Simulation summary

ordered Mg3Sb1.5As0.5 [Cm, No. 8] by r²SCAN (remark: doubtful: the cell and its end members may not have kept one structure) -> mixing enthalpy with respect to P-3m1 Mg3Sb2 and P-3m1 Mg3As2 16.83 meV per atom